Computed values

RhSc$_5$ (C2/m) by DFT-PBEsol => shear modulus 36 GPa, Young's modulus 93 GPa
AsCu$_2$O$_7$V (Cc), temperature: 300 by Boltzmann equation in the hybrid HSE06 => mean width of the phonons, as a share of their frequency, in HSE06 at 300 K 3.6 %, share of the lattice thermal conductivity that is tunnelling between modes in HSE06 at 300 K 28.45 %
RbTiTaO5 (Pnma) by G0W0 with spin-orbit coupling => calculated band gap 5.36 eV
ThCr2Si2-type As$_2$BaZn$_2$, (0 0 1) face by r2SCAN+rVV10 => surface energy 0.69 J/m2